Ti_In near the a-HfO2/a-In2O3 interface, 3.0 Å deep in a-In2O3, measured from interface 1 | DFT-HSE06 (remark: one site in one model; shallow levels aren't counted) | lowest-formation-energy charge state with the Fermi level at the valence band edge of amorphous In2O3: 3 e | stable charge state at the CBM of amorphous In2O3: 1 e